Formula & Symmetry & Case & Method & Remark & Result & experiment \\
\hline
KAgCu2Br4 & I222 & - & DFT (r2SCAN) & - & hole effective mass (harmonic mean over directions) 1.288 m0 & - \\
C15 HfV$_{2}$ & - & - & DFT (PBEsol) & - & theoretical E$_{g}$ 0.00 eV & band gap = 0 eV (C15 Laves (MgCu2 type), a metal, no gap) \\
TiPt$_{2}$Se$_{6}$ & P-3m1 & at 4 GPa & optB86b-vdW & - & electronic DOS in a window of about ±0.2 eV centered on the Fermi energy 0.289 states/eV per atom & - \\
Ti$_{2}$MoCu & P4/mmm & on the lattice of Ti2MoAl & WC & - & electronic DOS in a window of about ±0.2 eV centered on the Fermi energy 1.000 states/eV per atom; average Fermi velocity 3.134 10⁵ m/s & - \\
WMoPtNi & Pmmm & - & TM & - & mean atomic volume 14.1 Å^3/atom & - \\
MnMoAl & P4/nmm & - & MACE-MPA-0 (machine-learned potential) & - & second-order elastic constant C$_{44}$ 87.78 GPa; Poisson's ratio (Voigt–Reuss–Hill average) 0.274; aggregate compressional wave velocity V$_{P}$ 5.816 km/s; speed of sound (shear waves, polycrystal) 3.243 km/s; Debye temperature from elastic wave velocities 445.1 K & - \\
GdGaO3 & R3c & - & r2SCANh & - & highest spin magnetic moment among all atomic sites 6.942 μ_B & - \\
Hf$_{3}$ZrO$_{8}$ & P-4m2 & -2.25% biaxial strain in the (100) plane & hybrid DFT (HSE06) & - & theoretical E$_{g}$ 5.96 eV & - \\
Mg$_{4}$Rh$_{2}$SnGe & P-6m2 & - & hybrid DFT (HSE06) & doubtful: it includes the strain energy of another functional's geometry & heat of formation -0.56 eV per atom & - \\
CaY$_{2}$Au$_{3}$ & P4/mmm & - & PET-MAD-S 1.6 (machine-learned potential) & - & Voigt–Reuss–Hill shear modulus 27.08 GPa; isotropic Young's modulus in the Voigt–Reuss–Hill (VRH) scheme 71.09 GPa; second-order elastic constant C$_{11}$ 101.0 GPa; second-order elastic constant C$_{12}$ 46.39 GPa; second-order elastic constant C$_{13}$ 43.03 GPa; second-order elastic constant C$_{33}$ 102.8 GPa & - \\
TiSi$_{4}$C$_{5}$ & P3m1 & - & HLE17 & - & theoretical E$_{g}$ 1.24 eV & - \\
Cu$_{2}$InGaTe$_{4}$ & I-42m & - & DFT (PBEsol) & - & bulk modulus B 53 GPa & - \\